Simulation summary

La₆IrO₁₂ [R3̄], ε = +2.4% along [0001], all other strain components zero | hybrid DFT (HSE06) | calculated band gap 2.29 eV